r²SCAN gives Pd replacing Pt in AuPtCa₂ (Amm2) (1-in-6 replacement) a near-Fermi-level density of states (DOS, window half-width ≈ 0.4 eV) of 0.365 states/eV per atom.
rev-vdW-DF2 gives a neutral Te-on-Nb antisite in NbTe5 (Cmcm) (36-atom cell) a near-Fermi-level density of states (DOS, window half-width ≈ 0.4 eV) of 0.434 states/eV per atom.
rev-vdW-DF2 gives Pt7PdGe3Si5 (Pm) a near-Fermi-level density of states (DOS, window half-width ≈ 0.4 eV) of 0.269 states/eV per atom.
HSE gives neutral Pb on the Y site (8-fold site) in Pb₃NiY₅ (P6₃/mcm) (36-site supercell) a near-Fermi-level density of states (DOS, window half-width ≈ 0.4 eV) of 0.475 states/eV per atom.
HSE predicts that CrMo₃Ta₂C₆ (P3m1) has a near-Fermi-level density of states (DOS, window half-width ≈ 0.4 eV) of 0.328 states/eV per atom.
GGA-PBEsol gives a neutral Pt vacancy (site 2 of 2) in Fe2Pt3 (Fdd2) (30-atom cell) a near-Fermi-level density of states (DOS, window half-width ≈ 0.4 eV) of 0.896 states/eV per atom, a spin polarisation near the Fermi level of -46.16 %, a total magnetic moment per cell of 42.4 Bohr magnetons and a largest atomic spin magnetic moment of 3.085 Bohr magnetons.
HSE gives Hf replacing Ti in γ-CuTi-type AgTi (1-in-16 replacement) a near-Fermi-level density of states (DOS, window half-width ≈ 0.4 eV) of 0.316 states/eV per atom.
rVV10 predicts that Fe replacing Ti in 1T-TiS₂ (x_Fe = 25%) (remark: doubtful: the moment doesn't fit the electron count, so bands are partly filled on this k-mesh) has a near-Fermi-level density of states (DOS, window half-width ≈ 0.4 eV) of 0.455 states/eV per atom, a spin polarisation near the Fermi level of -47.28 %, a total magnetic moment per cell of 1.853 Bohr magnetons and a largest atomic spin magnetic moment of 1.628 Bohr magnetons.
r2SCAN+rVV10 predicts that PdPtF₅ (C2/c) (remark: doubtful: a missing or small moment may come from starting with too little spin, or none) has a near-Fermi-level density of states (DOS, window half-width ≈ 0.4 eV) of 0.407 states/eV per atom.
r²SCAN gives FeNi4 (I4/m) a near-Fermi-level density of states (DOS, window half-width ≈ 0.4 eV) of 0.949 states/eV per atom, a spin polarisation near the Fermi level of -67.63 %, a G_Hill of 95.77 GPa, a Hill-averaged Young's modulus of 249.4 GPa, a largest atomic spin magnetic moment of 3.115 Bohr magnetons and a Poisson's ratio from the Hill-averaged bulk and shear moduli of 0.302.
HSE gives a neutral Ni vacancy in Al₉Cu₂Ni₂Pt₂ (P3̄m1) (45-site supercell) a near-Fermi-level density of states (DOS, window half-width ≈ 0.4 eV) of 0.194 states/eV per atom.
GGA-PBEsol gives In replacing Pd in Pd₂Nb (Immm) (1-in-18 replacement) a near-Fermi-level density of states (DOS, window half-width ≈ 0.4 eV) of 0.596 states/eV per atom.
rMS-RPBEl predicts that YPt4Ga2Al (R-3m) has a near-Fermi-level density of states (DOS, window half-width ≈ 0.4 eV) of 0.273 states/eV per atom.
HSE12 gives Cu₂Ir₅ (Immm) a near-Fermi-level density of states (DOS, window half-width ≈ 0.4 eV) of 0.617 states/eV per atom.
r²SCAN predicts that Zn substituting for Cd in CdSe (Fm-3m) (1 in 16) has a near-Fermi-level density of states (DOS, window half-width ≈ 0.4 eV) of 0.247 states/eV per atom.
DFT-LDA predicts that Ni8AgCu3Sn4 (P4/mmm) has a near-Fermi-level density of states (DOS, window half-width ≈ 0.4 eV) of 0.576 states/eV per atom.
DFT-LDA gives a neutral O interstitial in WCoSrBaO₆ (F4̄3m) (40-site supercell) (remark: not the ground state) a near-Fermi-level density of states (DOS, window half-width ≈ 0.4 eV) of 0.340 states/eV per atom, a spin polarisation near the Fermi level of -89.89 %, a total magnetic moment per cell of 12 Bohr magnetons and a largest atomic spin magnetic moment of 2.550 Bohr magnetons.
DFT-LDA predicts that Sn₅SiGe₆ (P1) has a near-Fermi-level density of states (DOS, window half-width ≈ 0.4 eV) of 0.119 states/eV per atom.
r²SCAN predicts that a neutral Se vacancy (site 2 of 5) in Ti₄ZrSe₁₀ (P3̄m1) (45-site supercell) has a near-Fermi-level density of states (DOS, window half-width ≈ 0.4 eV) of 0.395 states/eV per atom.
N12 gives a neutral H interstitial defect in Ga₂CuTe₄ (I4̄2m) (35-site supercell) a near-Fermi-level density of states (DOS, window half-width ≈ 0.4 eV) of 0.383 states/eV per atom.
BEEF-vdW gives a neutral Cu vacancy (site 1 of 5) in Co2NiCu5 (Pmm2) (32-atom cell) a near-Fermi-level density of states (DOS, window half-width ≈ 0.4 eV) of 0.763 states/eV per atom, a spin polarisation near the Fermi level of -41.86 %, a total magnetic moment per cell of 13.03 Bohr magnetons and a largest atomic spin magnetic moment of 1.653 Bohr magnetons.
GGA-PBEsol gives Sn₆PtFeSr₂ (Amm2) a near-Fermi-level density of states (DOS, window half-width ≈ 0.4 eV) of 0.529 states/eV per atom and a mixing energy relative to SrFeSn₃ and SrPtSn₃ in the I4mm structure of -6.049 meV per atom.
r2SCAN+rVV10 predicts that VMnYSi₂ (I4̄m2) (remark: doubtful) has a near-Fermi-level density of states (DOS, window half-width ≈ 0.4 eV) of 0.479 states/eV per atom, a spin polarisation near the Fermi level of -17.36 % and a largest atomic spin magnetic moment of 3.135 Bohr magnetons.
HSE gives neutral In on the La site in GaInYLa (P4mm) (32-site supercell) a near-Fermi-level density of states (DOS, window half-width ≈ 0.4 eV) of 0.454 states/eV per atom.